Calculated properties

gas-phase ion-pair formation e⁻ + SnMeI2 → SnI2⁻ + CH3⁺ + e⁻; r2SCAN-D4//ωB97X-D3(BJ) (remark: not checked against measurements); thermochemical onset at 0 K 9.23 eV
gas-phase ion-pair formation e⁻ + Si(NiPr2) → Si⁻ + NiPr2⁺ (rearranged) + e⁻; ωB97M-V//ωB97X-D3(BJ) (remark: not checked against measurements); thermochemical onset at 0 K 7.70 eV
gas-phase dissociative electron attachment e⁻ + SiF3(SMe) → SiF3 + SMe⁻; PBE0-D3(BJ)//ωB97X-D3(BJ) (remark: not checked against measurements); thermochemical onset at 0 K 2.18 eV
gas-phase electron-impact dissociative ionization RhS2 + e⁻ → S⁺ + RhS + 2e⁻; ωB97M-V//ωB97X-D3(BJ) (remark: not checked against measurements; a ground state's spin is unsure; a species has a lower, rearranged form); thermochemical onset at 0 K 13.25 eV
gas-phase dissociative ionization e⁻ + Co(OMe)2 → Co(OMe)⁺ + OCH3 + 2 e⁻; ωB97M-V//ωB97X-D3(BJ) (remark: not checked against measurements); thermochemical onset at 0 K 11.46 eV
the gas-phase ion-pair formation e⁻ + HfCp(OMe)3 → HfCp(OMe)2⁺ + OCH3⁻ + e⁻; ωB97M-V//ωB97X-D3(BJ) (remark: not checked against measurements); thermochemical onset at 0 K 8.98 eV
dipolar dissociation (DD) channel e⁻ + BF(NH2)2 → [NH2]⁻ + [BF(NH2)]⁺ + e⁻ (gas phase); PBE0-D3(BJ)//ωB97X-D3(BJ) (remark: not checked against measurements); thermochemical onset at 0 K 12.16 eV
the gas-phase ion-pair formation e⁻ + HfCp → Hf⁺ + Cp⁻ + e⁻; B2GP-PLYP-D3(BJ)//ωB97X-D3(BJ) (remark: not checked against measurements; spin-contaminated; an atom's spin-orbit lowering may be too small); thermochemical onset at 0 K 8.97 eV
gas-phase DI channel e⁻ + C2H6 → 2e⁻ + C2H5⁺ + H, parent molecule: ethane; CCSD(T)//ωB97X-D3(BJ); thermochemical onset at 0 K 12.37 eV
gas-phase dissociative electron attachment e⁻ + Hf(vinyl)(OMe)3 → Hf(vinyl)(OMe)2⁻ + OCH3; B2GP-PLYP-D3(BJ)//ωB97X-D3(BJ) (remark: not checked against measurements); thermochemical onset at 0 K 5.05 eV
gas-phase dissociative electron attachment e⁻ + GeH2Me2 → GeHMe2 + H⁻; CCSD(T)//ωB97X-D3(BJ) (remark: not checked against measurements); thermochemical onset at 0 K 2.93 eV
I⁻ formation from gaseous TiOI by electron-induced ion-pair dissociation, leaving TiO⁺; PBE0-D3(BJ)//ωB97X-D3(BJ) (remark: not checked against measurements); thermochemical onset at 0 K 7.23 eV
gas-phase dissociative electron attachment e⁻ + C6H5Cl → C6H4Cl (SMILES Clc1[c]cccc1) + H⁻, parent molecule: chlorobenzene; PBE0-D3(BJ)//ωB97X-D3(BJ) (remark: not checked against measurements); thermochemical onset at 0 K 4.15 eV
gas-phase DEA reaction PdF2 + e⁻ → PdF + F⁻; r2SCAN-D4//ωB97X-D3(BJ) (remark: not checked against measurements; a ground state's spin is unsure); thermochemical onset at 0 K 0.21 eV
gas-phase dissociative ionization e⁻ + InH(NEtMe) → InH⁺ + NEtMe + 2 e⁻; ωB97M-V//ωB97X-D3(BJ) (remark: not checked against measurements); thermochemical onset at 0 K 9.07 eV
gas-phase electron-impact dissociative ionization CF3COF + e⁻ → F⁺ + CF2CFO + 2e⁻, parent molecule: trifluoroacetyl fluoride; B2GP-PLYP-D3(BJ)//ωB97X-D3(BJ) (remark: this method's mean absolute error is over its lab check's limit); thermochemical onset at 0 K 22.25 eV